Task: estimate the hybrid DFT (HSE06) result for BaLaS2H (P4/nmm) (on the lattice of BaLaS2F).
Answer: calculated direct gap E$_g$,dir 1.000 eV

Q: What does TASK give for HfNF (R-3m)?
A: The calculated direct gap E$_g$,dir is 3.402 eV.

Task: estimate the HSEsol result for ZnNaRbTe$_2$ (C2/c).
Answer: calculated direct gap E$_g$,dir 2.479 eV

Q: What does DFT (LDA) give for n-decane (C$_{10}$H$_{22}$) (at 2 GPa)?
A: The calculated direct gap E$_g$,dir is 6.340 eV.

Task: estimate the hybrid DFT (HSE06) result for CdAg$_2$SiS$_3$Te (Cm) (+2.4% equibiaxial strain in (001)).
Answer: calculated direct gap E$_g$,dir 1.641 eV, harmonic average of the effective mass of holes over crystal directions 0.800 m_0, strain energy 4.652 meV atom⁻¹ and average in-plane normal stress (+ tensile, − compressive) 1.293 GPa

Q: What does HSE06+D3 give for C$_6$N$_4$ (tetracyanoethylene) (Pm$\bar{3}$m)?
A: The calculated direct gap E$_g$,dir is 4.686 eV.

Task: estimate the hybrid DFT (HSE06) result for MgCd$_3$S$_2$Te$_2$ (Pmm2) (+1.6% biaxial (100) strain at constant perpendicular cell length).
Answer: calculated direct gap E$_g$,dir 1.644 eV

Q: What does hybrid DFT (HSE06) give for monoclinic La₂NTeF (C2/m, no. 12)?
A: The calculated direct gap E$_g$,dir is 2.477 eV.